Computed values

A C atom (bonded to 3 H and Al; one of 3 alike) of intact adsorbed AlMe3 on AlN(0001), with NH2 on three in four of the top Al atoms and NH3 on the rest (coverage 1.00 per nm²) was studied in r2SCAN ΔSCF on r2SCAN+rVV10 geometries (remark: not checked against measurements; the slab has an unscreened polarization field), where its core-level C 1s binding-energy shift (relative to C bonded to 3 H and Al in gaseous AlMe3) equals -2.44 eV, its initial-state part of the C 1s shift (relative to C bonded to 3 H and Al in gaseous AlMe3) equals -1.31 eV and its final-state (screening) part of the C 1s shift (relative to C bonded to 3 H and Al in gaseous AlMe3) equals -1.13 eV.

Within HSE06 on r2SCAN+rVV10 geometries, free-standing wz-ZnO(10-10) (bulk space group P6_3mc, thickness of 3 cation layers) (without adsorbed species) (remark: not checked against measurements) is found to have a surface energy (mean of both faces) of 1.00 J/m², an energy relative to the bulk wurtzite (P63mc) phase of 348.1 meV per cation and a magnitude of the difference between its faces' vacuum levels of 0.01 eV.

An In atom (neighbours O at 2.05, 2.06, 2.10 and 2.11 Å; nearest metal Zn at 3.07 Å; 2.53 Å from the defect) at an O vacancy (charge +2; the missing O was bonded to 1 In, 1 Ga and 1 Zn; nearest metals Ga at 2.1 Å, In at 2.5 Å, Zn at 2.5 Å, In at 3.3 Å and Ga at 3.4 Å) in amorphous InGaZnO4 of low density (4.75 g/cm³) was studied in LAK on r2SCAN geometries (remark: such values missed their lab check, which had only other elements; a learned potential made the glass; the sign means little, as η is near 1), where its quadrupole coupling C_Q of ¹¹⁵In equals -364 MHz and its field-gradient asymmetry η equals 0.99.

Within B3LYP-D4/C-PCM, the third transition state for Si–Ge bond cleavage in Si(OH)3-GeH3 (SiGe cluster model) by HF in water (3 further explicit waters, etchant at 1 mol/L, associative path; at this point: H transfer) is found to have a Si-Ge distance (bond to the leaving group) of 4.267 Å and a magnitude of the imaginary frequency of 534 cm-1.

Ge substituting for Ca in fluorite CaF2 was studied in G₀W₀@r2SCAN + r2SCAN relaxation energies (remark: the host's gap may be too narrow; not converged with the cell's size; not checked against measurements), where its transition level above valence band (+2/0) equals 5.22 eV.

The reaction thiophene → C4H4S* (with its ring open) on W (110), bare (1.13 nm² of surface per supercell) was studied in optB88-vdW//r2SCAN+rVV10 (remark: r2SCAN+rVV10 missed its lab check on barriers; the saddle may be that of another motion), where its activation barrier (from the adsorbed state) equals 0.07 eV and its transition-state energy (relative to the separated reactants) equals -2.47 eV.

The etch step (*Ge)(*GeF)(*Si)SiF + HF(g) → (*Ge)(*GeF)SiF2 + *SiH (HF breaking the Si-Si back bond) on Si0.5Ge0.5(100)-(2×1), with one F on each dimer atom (at the Si that starts bonded to F at 1.59, Si at 2.35, Ge at 2.39 and Ge at 2.47 Å, whose 2.35 Å bond breaks, 1.22 nm² cell) was studied in r2SCAN+rVV10 (remark: not checked against measurements; one random arrangement of the alloy), where its adsorption energy before reaction (negative if bound) equals -0.60 eV and its reaction energy (from the separated reactants to the product) equals -0.93 eV.

Within HSE06 ΔSCF, an O atom (bonded to 1 H at 0.97 Å, 1 Al at 1.88 Å and 1 Zn at 1.92 Å; bonded to the added H; 0.3 Å into the amorphous Al2O3 from the interface) at an O vacancy with added 2 H (charge +4; 0.3 Å into the amorphous InGaZn4O7 from the interface) in a stack of Al2O3 on InGaZn4O7 (both amorphous) (remark: atoms' shifts narrowly missed their lab check; one small model of the interface; includes a wider rearrangement of the stack; atoms move off their sites; the passivant doesn't stay bonded at the defect; includes this model's interface dipole) is found to have a core-level O 1s binding-energy shift (relative to the mean line inside the amorphous InGaZn4O7 without the defect) of 3.03 eV.

Within r2SCAN+rVV10, single Rh atom on suspended graphene with a hexavacancy (one C6 ring missing) whose 6 rim atoms are each saturated with one H (adatom at its adsorption site, supercell with 72 sheet atoms) is found to have a work function (on the atom's side) of 4.04 eV.

Within PBE0-D3(BJ)//ωB97X-D3(BJ), the gas-phase dissociative electron attachment e⁻ + AlMeBr2 → AlMeBr + Br⁻ (remark: not checked against measurements) is found to have a thermochemical threshold energy at 0 K of 1.01 eV.

the gas-phase dissociative electron attachment e⁻ + SnF4 → SnF3⁻ + F was studied in PBE0-D3(BJ)//ωB97X-D3(BJ) (remark: not checked against measurements), where its thermochemical threshold energy at 0 K equals 0.34 eV.

Within r2SCAN+rVV10, phenol adsorbed on hydroxylated α-Al2O3(0001), with 15.3 bridging OH per nm² (coverage 0.73 per nm², intact) is found to have a deformation energy of the surface of 0.09 eV, a deformation energy of the adsorbate of 0.21 eV, an interaction energy of the deformed adsorbate and surface of -1.24 eV and a nonlocal dispersion term of the adsorption energy of -0.37 eV.

An H atom (of a hydroxyl; nearest O at 0.990 and 1.74 Å; its O has Zn at 2.03 Å (which has 5 O), In at 2.10 Å (5 O), Zn at 2.32 Å (6 O)) at an O vacancy holding two H (charge +2; as one H on metal and a hydroxyl; the missing O was bonded to 3 In and 1 Ga; nearest metals Ga at 1.8 Å, In at 2.3 Å, In at 2.5 Å, In at 2.5 Å and Ga at 3.6 Å) in amorphous In-Ga-Zn-O (In:Ga:Zn = 2:1:2) was studied in LAK on r2SCAN geometries (remark: such values missed their lab check, which had only other elements; a learned potential made the glass), where its quadrupole coupling C_Q of ²H equals 0.213 MHz and its field-gradient asymmetry η equals 0.05.

An O atom (bonded to 2 Si at 1.61 to 1.63 Å with an angle of 126°; 3.3 Å from the defect's centre; 5.4 Å into the amorphous Si4O5N2 from the interface) at a Si dangling bond (backed by two N and one O) with added F (charge 0; 2.4 Å into the amorphous Si4O5N2 from the interface) in a stack of Si4O5N2/Si(001) was studied in r2SCAN ΔSCF on HSE06 geometries (remark: atoms' shifts narrowly missed their lab check; one small model of the interface), where its core-level O 1s binding-energy shift (relative to the mean line inside the amorphous Si4O5N2 without the defect) equals -0.19 eV.

Within ωB97M-V//PBE0-D3(BJ), the gas-phase reaction SiH2(CH3)2 → Si(CH3)2 + H2 (remark: this method missed its lab check on main-group barriers) is found to have an activation enthalpy at 298 K (one step) of 273.6 kJ/mol.

Within rev-vdW-DF2//r2SCAN+rVV10, MoO2Cl2 adsorbed on a full inhibitor layer of butanal (bound by butanal → C4H7O* + ½ H2; 5.9 per nm²), less one molecule per cell, on Mo (110), bare (1.54 nm² of surface per supercell) (remark: not checked against measurements; the adsorbed precursor is ionized, so this holds only at about one per cell) is found to have a molecular adsorption energy (negative if bound) of -0.64 eV.

a free-standing Hf0.5Zr0.5O2 slab (parent phase: polar orthorhombic Pca21, orientation: (101), cation layers: 7) (polar axis along c, alternating Hf and Zr planes, clean surfaces) was studied in r2SCAN+rVV10 (remark: not checked against measurements; the k-mesh can miss a band edge), where its ionisation energy (polarization's positive face) equals 4.76 eV, its ionisation energy (polarization's negative face) equals 6.67 eV, its electron affinity (polarization's positive face) equals 1.83 eV, its electron affinity (polarization's negative face) equals 3.74 eV and its computed band gap (counting any surface states) equals 2.93 eV.

Within r2SCAN-D4//ωB97X-D3(BJ), the gas-phase electron-impact dissociative ionization e + ZrF4 → ZrF3⁺ + F + 2e (remark: not checked against measurements) is found to have a thermochemical threshold energy at 0 K of 14.56 eV.

Within LDA on r2SCAN+rVV10 geometries, a free-standing ZrO2 slab (parent phase: polar orthorhombic Pca21, orientation: (001), cation layers: 6) (polar axis ∥ c, H2O adsorbed on both sides (4 per side per 27 Å² cell), the positive side losing 1 H⁺ per cell to the negative side) (remark: not checked against measurements; some molecules are loosely bound and turn easily; sensitive to the arrangement of H) is found to have a vacuum level at the polarization's positive face minus that at its negative face of -0.24 eV.

One CO molecule in amorphous SiBCN containing 8 atomic percent hydrogen (modeled as Si28B24N54C8H10) (lowest-energy site in one cell, centered 2.75 Å from the nearest atom of the pristine glass, shortest contact C–Si 2.05 Å) was studied in r2SCAN on r2SCAN+rVV10 geometries (remark: not checked against measurements; the glass is a bond-switching model; bonds of the glass change; for the intact gas, which may also react with the glass; counted from a lower form of the glass), where its solution energy (from the free gas, negative if bound) equals -0.37 eV.

the gas-phase dissociation Si(NH2)(OMe)2⁺ → Si(OMe)2 + NH2⁺ was studied in ωB97M-V//ωB97X-D3(BJ) (remark: not checked against measurements), where its dissociation energy at 0 K equals 7.71 eV.

One NH3 molecule in C96H54 model of a-C:H at 36 at% H (passing through the 17-membered carbon ring at one cell's bottleneck, centered 1.54 Å from the nearest atom of the glass before gas insertion, closest approach H to H 1.67 Å) was studied in r2SCAN+rVV10 (remark: the glass is a bond-switching model; for the intact gas, which may also react with the glass), where its length of the hop over the barrier equals 4.8 Å, its largest net move of an atom of the glass in the hop over the barrier equals 0.9 Å, its barrier of that single hop from its shallower side (at coarser settings) equals 1.29 eV and its barrier of that single hop from its deeper side (at coarser settings) equals 1.60 eV.

The reaction O-H* + RuO4 → O-RuO3(OH)* at a full inhibitor layer of butylphosphonic acid (bound by BuPO3H2 + OH* → PC4H10O3* + H2O; 3.4 per nm²) on amorphous SiO2 with 4.1 OH per nm² (1.45 nm² cell, gas at 10 Pa) was studied in transition-state theory on optB88-vdW//r2SCAN+rVV10 (remark: not checked against measurements; one patch of a glass that a learned potential made; the slab has a lower form; with estimated vibrations), where its log10 of the rate constant of the reaction from the adsorbed state in s⁻¹ (250 °C) equals -6.6.

an isolated pair of neutral Fe and Ni atoms (lowest electronic state found, head-on collision, by centre-of-mass energy) was studied in scalar-relativistic PBE0 (remark: not checked against measurements), where its distance of closest approach (at 1000 eV) equals 0.521 Å and its distance of closest approach (at 3000 eV) equals 0.3693 Å.

An O interstitial in beta-Si3N4 (P63/m) (charge -1, spin 1/2, about Cs symmetry, nucleus: N with 3 Si at 1.74 to 1.75 Å, 2.5 Å from the atom with the most spin) was studied in HSE06 (remark: this charge is never the stable one), where its net p spin on the atom (in its PAW sphere) equals 0.043 electrons.

Within transition-state theory on HSE06-D3(BJ)//r2SCAN+rVV10, the reaction Si-H* + Hf(MeCp)2Me2 → Si-Hf(MeCp)2Me* + CH4 (Hf(MeCp)2Me2 = dimethylbis(methylcyclopentadienyl)hafnium) on Si(100)-(2×1) with H-Si-Si-H surface dimers (one H per dimer atom) (at a gas pressure of 10 Pa, in a 1.18 nm² simulation cell) (remark: r2SCAN+rVV10 missed its lab check on sticking probabilities; crowded by its periodic images) is found to have a log10 of the net rate per site in s⁻¹, ignoring competing reactions (150 °C) of -5.5, a log10 of the net rate per site in s⁻¹, ignoring competing reactions (250 °C) of -4.8, a log10 of the net rate per site in s⁻¹, ignoring competing reactions (350 °C) of -4.3 and a log10 of the net rate per site in s⁻¹, ignoring competing reactions (450 °C) of -4.0.

Within r2SCAN+rVV10, C2H2 adsorbed on Ru(0001)-(2×2)-O with 0.25 ML O in hcp hollows (non-dissociative adsorption, θ = 0.99 nm⁻²) is found to have a shortest bond from adsorbate C to surface Ru of 2.04 Å, a largest change in C-C bond length on adsorption of 0.187 Å and a largest change in C-H bond length on adsorption of 0.029 Å.

Within r2SCAN+rVV10, wurtzite Al0.67Sc0.33N with Y on 16.7% of the cation sites ((0001) film at -3% biaxial strain, one quasi-random Al24Sc16Y8N48 cell) is found to have a mean Born effective charge of N (perpendicular to c) of -2.90 e and a mean Born effective charge of N (along c) of -2.98 e.

the Te + Hg system (two neutral atoms in free space) (most stable electronic state found, E = 0 for the dissociated atoms) was studied in scalar-relativistic ωB97M-V (remark: not checked against measurements), where its interaction energy (0.9 Å apart) equals 558.6 eV, its interaction energy (1 Å apart) equals 355.3 eV, its interaction energy (1.1 Å apart) equals 226.4 eV, its interaction energy (1.2 Å apart) equals 145.1 eV, its interaction energy (1.3 Å apart) equals 93.62 eV and its interaction energy (1.4 Å apart) equals 60.75 eV.

A C atom (bonded to 3 H and C) of intact adsorbed HNEtMe on RuAl(110) (clean surface) (adsorbed at a surface density of 1.00 × 10¹⁴ per cm²) was studied in PBEsol ΔSCF on r2SCAN+rVV10 geometries (remark: not checked against measurements), where its core-level C 1s binding-energy shift (relative to C bonded to 3 H and C in gaseous HNEtMe, after adding the adsorbate-free surface's work function) equals -0.97 eV.

Within r2SCAN-D4//ωB97X-D3(BJ), the gas-phase dissociative ionization e⁻ + Ta(OMe)5 → Ta(OMe)4 + OCH3⁺ (rearranged) + 2 e⁻ (remark: not checked against measurements) is found to have a thermochemical threshold energy at 0 K of 11.72 eV.

Within B2GP-PLYP-D3(BJ)//ωB97X-D3(BJ), the electron-attachment-induced cleavage of vapor-phase CH2ClBr into neutral CHClBr and the atomic hydrogen anion (remark: not checked against measurements) is found to have a thermochemical threshold energy at 0 K of 3.50 eV.